Calculated properties

Crystal  Space group  Case  Theory  Result
NbAl  Fd-3m  on the lattice of WAl  r²SCAN+SOC  density of states within about 0.2 eV of the Fermi level 0.686 states/eV per atom
TaTi2N3  R32  -  DFT-PBEsol  density of states within about 0.2 eV of the Fermi level 0.742 states/eV per atom; shear modulus (Hill average) 190.7 GPa; Young's modulus (Hill average) 472.9 GPa; elastic constant C11 547.9 GPa; elastic constant C12 188.4 GPa; elastic constant C13 116.5 GPa